DFT results

Within PBEsol + Landauer transport, H solute at the Σ9 (114)[1-10] STGB in fcc Cu (at interstitial sites, 3.69 atoms nm⁻² of solute) (remark: the same calculation in r2SCAN missed its lab check on pure metals' clean boundaries; a lower structure may exist; may not be converged) is found to have a solute-induced increase in specific grain boundary resistance of 0.090 fΩ m², a Sharvin-corrected specific resistance of 0.208 fΩ m², an average reflection probability R of 19.1 % and a Landauer conductance per unit area of 0.9183 ×10¹⁵ S/m². Within PBEsol on r2SCAN geometries, vacancy-assisted Sb migration in cobalt disilicide (CoSi<sub>2</sub>) (Fm-3m) (on the Si sublattice, in a pair with one Si vacancy) (remark: not checked against measurements; an upper bound; activation energies built on it missed their lab check) is found to have a 3D migration barrier of 1.66 eV and an energy of the highest solute–vacancy exchange transition state above the lowest-energy solute–vacancy pair of 1.20 eV. The reaction In* + 3 F* + 2 THF(g) → In vacancy + InF3(THF)2(g) at a top In atom (originally bonded to 6 F) on InF<sub>3</sub>(01-12) (1.17 nm² supercell) was studied in HSE06-D3(BJ)//r2SCAN+rVV10 (remark: not checked against measurements), where its overall reaction energy, normalized per atom removed equals 2.71 eV. Vacancy-assisted Cu migration in rhodium monosilicide (RhSi) (Pnma) (Si-site species + V_Si pair, cell setting with b < a < c) was studied in RPBE on r2SCAN geometries (remark: not checked against measurements; activation energies built on it missed their lab check), where its migration energy along [010] equals 0.51 eV, its E<sub>m</sub> (3D), upper bound equals 1.58 eV and its energy of the highest solute–vacancy exchange transition state above the lowest-energy solute–vacancy pair equals 0.30 eV.